Within r2SCAN, ordered GaP0.5As0.5 (P3m1, #156) (P3m1 order with 33% unlike pairs) is found to have a formation energy per atom of -0.48 eV per atom.